- In1 Ti2 W1 (P4/mmm), neutral missing titanium atom (VTi), 32 atoms per supercell: HSE12 average DOS within approximately ±0.4 eV of the Fermi level 0.397 states/eV per atom
- Mo2 N4 Ti1 V1 (P3m1), tin incorporated on the vanadium sublattice (Sn_V), 1 of 4 replaced: MACE-MPA-0 (machine-learned potential) substitutional energy 4.81 eV